Computed values

## MoNb2CN2 (P3m1)
PET-OMAD-S (machine-learned potential) results
Voigt–Reuss–Hill shear modulus: 63.46 GPa
modulus of elasticity (Hill average): 176.9 GPa
single-crystal elastic constant C11: 416.4 GPa
single-crystal elastic constant C12: 191.7 GPa
single-crystal elastic constant C13: 229.1 GPa
single-crystal elastic constant C33: 360.0 GPa

## GdRu2Pb2 (I4/mmm)
PET-OMat-S (machine-learned potential) results
E_f: 0.21 eV atom⁻¹

## AgCo4InS8 (F-43m), at 4 GPa
PW91 results
cell volume per atom: 16.5 Å3/atom

## Sn2Si2CGe3 (R3m), -3% isotropic strain within the (0001) plane
PET-MAD-S 1.6 (machine-learned potential) results
E_strained − E_unstrained: 19.77 meV/atom
mean in-plane stress σ∥ (positive = tensile): -5.134 GPa

## ZrCoSi2 (P4/mmm)
PBE results
mass per unit volume: 5.963 g/cc
average nearest-neighbor distance: 2.718 angstrom
lattice constant a: 3.889 angstrom
c: 3.799 angstrom
average Co-site bond length (12 nearest neighbors): 2.729 angstrom

## MgCo6Si6 (P6/mmm)
PBEsol results
cell volume per atom: 11.6 Å3/atom

## NaLaAg2Zn2 (Cm)
PBEsol results
density of electronic states g(E) within roughly 0.2 eV on either side of the Fermi level: 0.617 states/eV per atom

## Ge2SbGaTe5 (P3m1), +1% isotropic strain within the (0001) plane
vdW-DF-C09 results
theoretical Eg: 0.00 eV

## Pb2SnNb3O9 (P4/mmm), +4.5% shear strain between [001] and [100]
PBEsol results
average nearest-neighbor distance: 2.166 angstrom
min. Nb–1NN distance: 2.007 angstrom
distance from niobium to the furthest atom in its first coordination sphere: 2.028 angstrom

## Pb2SSe (Pmmn), lattice fixed to that of Sn2SSe
PBEsol results
frequency of the lowest Γ-point optical mode (negative values denote imaginary frequencies): 35.46 cm⁻¹

## K2SbNbO6 (Pm)
SevenNet-l3i5 (machine-learned potential) results
Voigt–Reuss–Hill shear modulus: 90.41 GPa
modulus of elasticity (Hill average): 220.5 GPa
Hill-averaged Poisson ratio: 0.220
longitudinal sound velocity vl (polycrystalline): 7.188 km s⁻¹
polycrystalline shear wave velocity: 4.308 km s⁻¹
Debye temperature from elastic wave velocities: 599.6 K

## As2Sb2SeTe5 (Pm), biaxially strained by +1% in the (001) plane, cell otherwise fixed
HSE06@PBE results
remark: doubtful: the k-points may have missed a band edge, or a crossing of bands
theoretical Eg^dir: 0.381 eV

## Zn2SeTe (P3m1)
Stillinger-Weber (force field) results
single-crystal elastic constant C44: 28.30 GPa

## BaSrHfTiO6 (Pmmm), +0.75% [001] uniaxial strain
r²SCAN results
theoretical Eg^dir: 2.832 eV

## In4PAsSb2 (Pmm2)
PET-OMat-S (machine-learned potential) results
remark: without LO-TO splitting
highest-frequency Γ mode without LO–TO splitting: 265 cm⁻¹

## YCd2 (P6/mmm), +1.5% isotropic strain within the (11-20) plane
PBE results
density of electronic states g(E) within roughly 0.2 eV on either side of the Fermi level: 0.742 states/eV per atom
Fermi velocity averaged over the Fermi surface: 5.198 10⁵ m/s
E_strained − E_unstrained: 3.422 meV/atom
mean in-plane stress σ∥ (positive = tensile): 1.599 GPa